Crystal, Symmetry, Case, Theory, Remark, VBM depth below vacuum [eV]
orthorhombic Br3 Cd1 In1, "Pnma, No. 62", "(010) surface plane, 8.1 Å thick", HISS, -, 6.67
orthorhombic LiInS₂, -, "(100) surface plane, 10.3 Å thick", r²SCAN, -, 6.16
Br2 S2 Zr1, -, "neutral S_Br center in a sheet, supercell of 30 atoms", PBEsol, doubtful, 6.03
trigonal Al2 Ba1 O8 Ti2, "P3̄, No. 147", "(101̄1) surface plane, 4.1 Å thick", HSEsol+SOC, -, 7.53
In4NP3, -, "(11-20) film, about 10 Å thick", r²SCAN, -, 5.38
orthorhombic As4 Ga4 In1 P1, "Imm2, No. 44", "(010) surface plane, 8.1 Å thick", mTASK, -, 5.07
ilmenite-type ZnSnO3, R-3, "(10-11) surface, 8.7 Å film", HISS, -, 8.58
monoclinic Hf1 Pt1 Se8 Sn2, "Cm, No. 8", "2D sheet, 1-layer-thick film", HSE06+D3, -, 6.24